Computed values

When wurtzite GaN with Mg on 12.5% of the cation sites and W on 4.17% of the cation sites (stress-free, one quasi-random Ga40Mg6W2N48 cell) is calculated with HSE06 (remark: not checked against measurements), the electromechanical coupling coefficient k_t² is 2.3 %. When wurtzite AlN with Be on 4.17% of the cation sites and Ti on 4.17% of the cation sites (stress-free, one quasi-random Al44Be2Ti2N48 cell) is calculated with r2SCAN+rVV10 (remark: this method missed its lab check), the electromechanical coupling coefficient k_t² is 7.0 %. When wurtzite Zn0.67Mg0.33O with Si on 2.08% of the cation sites and compensating vacancies on 2.08% of the cation sites (stress-free, one quasi-random Zn30Mg16SiO48 cell) is calculated with PBEsol (remark: not checked against measurements), the electromechanical coupling coefficient k_t² is 12.0 %.